1. TiCoRuAl (F-43m), (110) slab, ISPIN = 1: PBEsol surface formation energy 2.8 J m⁻²
2. LiMg<sub>4</sub>Cd<sub>2</sub>Ga (I4/mcm), (110) slab: r2SCAN surface formation energy 0.7 J m⁻²
3. orthorhombic-I ZrO<sub>2</sub>, (101) slab: r2SCAN surface formation energy 1.5 J m⁻²; vs experiment: ZrO2 (monoclinic, P21/c): mean surface energy 3.4 J/m² (surface enthalpy, anhydrous surface, averaged over facets, calorimetry on nanoparticles)
4. Mg4CdS5 (I4/m), (310) surface: r2SCAN surface formation energy 0.5 J m⁻²
5. V<sub>2</sub>ReH (I-4m2), (102) slab: r2SCAN surface formation energy 2.8 J m⁻²
6. CuPd<sub>2</sub>O<sub>3</sub> (Cccm), (311) slab: r²SCAN+rVV10 surface formation energy 1.4 J m⁻²
7. AgGeSbO<sub>5</sub> (Pna2<sub>1</sub>), (101) slab: r²SCAN+rVV10 (remark: may be polar) surface formation energy 1.2 J m⁻²
8. Ga<sub>3</sub>AsS<sub>3</sub> (Pmn2<sub>1</sub>), (110) slab: r²SCAN+rVV10 surface formation energy 0.6 J m⁻²